α-cristobalite SiO2(101) slab with 4.9 single Si–OH groups per square nanometer of surface, reaction O-Sn(tBu)(NMe2)2* + H2O → O-Sn(tBu)(NMe2)(OH)* + HNMe2 (co-reactant's ligand exchange; following O-H* + Sn(tBu)(NMe2)3 → O-Sn(tBu)(NMe2)2* + HNMe2; the grafted Sn is bonded to one O of the surface), 1.63 nm² cell by HSE06-D3(BJ)//r2SCAN+rVV10 (remark: not checked against measurements) -> adsorption energy E_ads of the reactant (negative = exothermic) -0.70 eV, ΔE from infinitely separated reactants to infinitely separated products -0.03 eV, E(separated products) − E(separated reactants) at the best site found -0.28 eV, net energy change for adsorption plus surface reaction, starting from separated reactants and excluding product desorption -0.59 eV, energy cost of releasing the product molecule from the surface into the gas phase 0.56 eV